Computed values

When a recoiling O atom in magnesium monoxide (Fm-3m) (E_recoil = 27.1 eV, single run, T = 0 K, N = 184 atoms, CN = 6 (Mg), PKA direction [-0.73 -0.14 -1], 37° off the PKA→Mg bond vector, impact parameter b = 0.6 Å to O 2.9 Å ahead) is calculated with r2SCAN molecular dynamics, the ΔE_pot at 2.49 fs (relative to the pristine crystal) is 1.38 eV, the ΔE_pot at 3.74 fs (relative to the pristine crystal) is 3.28 eV, the ΔE_pot at 5.66 fs (relative to the pristine crystal) is 7.59 eV, the ΔE_pot at 8.45 fs (relative to the pristine crystal) is 11.95 eV, the ΔE_pot at 12.72 fs (relative to the pristine crystal) is 12.45 eV and the ΔE_pot at 19.03 fs (relative to the pristine crystal) is 13.86 eV.
When a recoiling O atom in hafnium(IV) oxide (monoclinic baddeleyite structure, axes a < b < c, β = 99°, bonded to 3 Hf, 192-atom cell at 0 K, kicked along [0.79 -1 0.68], 33° from pointing at a bonded neighbour, on a line that passes 1.0 Å from the O atom 2.6 Å ahead, one trajectory after a recoil of 29.7 eV) is calculated with PBEsol on r2SCAN geometries (remark: not checked against measurements), the highest potential energy of any trajectory frame, referenced to the ideal crystal is 19.40 eV.
We ran RPBE on r2SCAN geometries on a recoiling C atom in SiC (P63mc) (4H polytype, on one of the polytype's inequivalent sites, bonded to 4 Si, 192-atom cell at 0 K, kicked about 3° off the line of one of its bonds, towards that neighbour, 3° from pointing at a bonded neighbour, 68° from the c axis, on a line that passes 0.1 Å from the Si atom 1.9 Å ahead, one trajectory after a recoil of 42.8 eV) (remark: not checked against measurements) and found that its highest potential energy of any trajectory frame, referenced to the ideal crystal is 32.81 eV.
We ran r2SCAN molecular dynamics on a recoiling N atom in AlN (P63mc) (wurtzite structure, bonded to 4 Al, 192-atom cell at 0 K, kicked along [-0.79 -0.21 1 -0.34], 40° from pointing at a bonded neighbour, on a line that passes 1.2 Å from the Al atom 1.5 Å ahead, one trajectory after a recoil of 29.7 eV) and found that its ΔE_pot at 294.86 fs (relative to the pristine crystal) is 15.23 eV.
When a recoiling Al atom in Al2O3 (corundum structure, bonded to 6 O, 190-atom cell at 0 K, kicked about 3° off [10-10], 37° from pointing at a bonded neighbour, on a line that passes 0.6 Å from the Al atom 2.7 Å ahead, one trajectory after a recoil of 88.7 eV) is calculated with r2SCAN molecular dynamics, the ΔE_pot at 36.94 fs (relative to the pristine crystal) is 47.03 eV, the ΔE_pot at 55.06 fs (relative to the pristine crystal) is 58.09 eV, the ΔE_pot at 80.71 fs (relative to the pristine crystal) is 44.65 eV, the ΔE_pot at 120.88 fs (relative to the pristine crystal) is 38.99 eV, the ΔE_pot at 183.01 fs (relative to the pristine crystal) is 34.50 eV and the ΔE_pot at 272.68 fs (relative to the pristine crystal) is 26.66 eV.
When a recoiling O atom in SiO2 (α-quartz structure, bonded to 2 Si, 180-atom cell at 0 K, kicked along [-0.37 -0.63 1 -0.83], 23° from pointing at a bonded neighbour, on a line that passes 0.6 Å from the Si atom 1.5 Å ahead, one trajectory after a recoil of 35.7 eV) is calculated with r2SCAN molecular dynamics, the ΔE_pot at 2.71 fs (relative to the pristine crystal) is 11.54 eV, the ΔE_pot at 3.84 fs (relative to the pristine crystal) is 19.15 eV, the ΔE_pot at 5.88 fs (relative to the pristine crystal) is 11.98 eV, the ΔE_pot at 8.65 fs (relative to the pristine crystal) is 8.72 eV, the ΔE_pot at 12.55 fs (relative to the pristine crystal) is 12.45 eV and the ΔE_pot at 19 fs (relative to the pristine crystal) is 14.41 eV.
When a recoiling As atom in gallium monoarsenide (F-43m) (PKA coordinated by 4 Ga, 144-atom supercell, 0 K, recoil direction [0.32 -0.48 1], 26° from the direction to a bonded neighbor, impact parameter 1.1 Å with the Ga atom 2.2 Å ahead, single trajectory, PKA energy 17.2 eV) is calculated with PBEsol on r2SCAN geometries (remark: not checked against measurements), the highest potential energy of any trajectory frame, referenced to the ideal crystal is 12.36 eV.
When a recoiling C atom in carbon (Fd-3m) (E_PKA = 32.6 eV, single run, coordination 4 C, 184-atom box, 0 K, recoil angle ≈3° to [100] and 52° to a PKA-to-neighbor bond vector, impact parameter b = 0.2 Å for C 3.5 Å ahead) is calculated with RPBE on r2SCAN geometries (remark: not checked against measurements), the highest potential energy of any trajectory frame, referenced to the ideal crystal is 28.58 eV.
When a recoiling Si atom in elemental silicon (Fd-3m) (PKA coordinated by 4 Si, 144-atom supercell, 0 K, recoil direction [0.33 0.32 1], 30° from the direction to a bonded neighbor, impact parameter 1.2 Å with the Si atom 2.0 Å ahead, single trajectory, PKA energy 24.8 eV) is calculated with DFT-r2SCAN (remark: not checked against measurements), the highest potential energy of any trajectory frame, referenced to the ideal crystal is 21.75 eV.
When a recoiling N atom in Si3N4 (β-Si3N4 structure, on a threefold axis, bonded to 3 Si, 182-atom cell at 0 K, kicked along [-0.81 1 -0.19 -0.42], 18° from pointing at a bonded neighbour, on a line that passes 0.6 Å from the Si atom 1.6 Å ahead, one trajectory after a recoil of 32.6 eV) is calculated with DFT-r2SCAN (remark: not checked against measurements), the highest potential energy of any trajectory frame, referenced to the ideal crystal is 26.19 eV.
We ran HSE06 on r2SCAN geometries on a recoiling Ge atom in Ge (Fd-3m) (bonded to 4 Ge, 144-atom cell at 0 K, kicked about 3° off [100], 52° from pointing at a bonded neighbour, on a line that passes 1.9 Å from the Ge atom 1.5 Å ahead, one trajectory after a recoil of 17.2 eV) (remark: not checked against measurements) and found that its highest potential energy of any trajectory frame, referenced to the ideal crystal is 15.09 eV.
We ran DFT-r2SCAN on a recoiling Si atom in SiGe (F-43m) (E_recoil = 11.9 eV, single run, T = 0 K, N = 144 atoms, CN = 4 (Ge), PKA direction [-1 1 0.2], 43° off the PKA→Ge bond vector, impact parameter b = 0.5 Å to Si 3.9 Å ahead) (remark: not checked against measurements) and found that its highest potential energy of any trajectory frame, referenced to the ideal crystal is 10.27 eV.